Formula & Space group & System & Method & Wavenumber of the lowest-lying optical phonon at the Brillouin zone centre (negative if imaginary) [cm-1] \\
\hline
1T-TiTe$_2$ & P$\bar{3}$m1 & - & MACE-MPA-0 (machine-learned potential) & 86.88 \\
BaPd2PGe & P4mm & - & PBEsol & 94.01 \\
gamma-GaSe & R3m & +2.4% biaxial strain in the (0001) plane, other dimensions held & rev-vdW-DF2 & 56.95 \\
CoAl$_3$ & R$\bar{3}$m & - & MACE-MPA-0 (machine-learned potential) & 94.80 \\
ordered Al$_{0.25}$In$_{0.75}$P & P$\bar{4}$3m & +1% uniaxial strain along [110] & PBEsol & 64.53 \\
β-MoSi$_2$ & P6$_2$22 & - & PBE & 190.7 \\
Ge5Si & Imm2 & +0.75% biaxial strain in the (001) plane & Tersoff (force field) & 132.9 \\
NbPtSe$_4$ & P2/m & - & PBE+D3(BJ) & -127.1 \\
NaSr$_2$AsCl$_2$ & P$\bar{6}$m2 & - & MACE-MPA-0 (machine-learned potential) & 32.94 \\
Ta3Al5 & P4/mmm & - & PET-OMAD-S (machine-learned potential) & 88.30 \\
HfNb$_2$TaC$_4$ & R3m & - & PET-OMat-S (machine-learned potential) & 94.90 \\
Sr2ZrSnO6 & Fm-3m & - & PBEsol & -168.9 \\